DFT results

DFT (PBE) predicts that the Cu film grown at 290 K and 0.001 ML/s on the Pd(100) substrate strained by −2% has an energy barrier for adatom migration on a terrace of 0.634 eV and a barrier for diffusion down a step of 0.487 eV.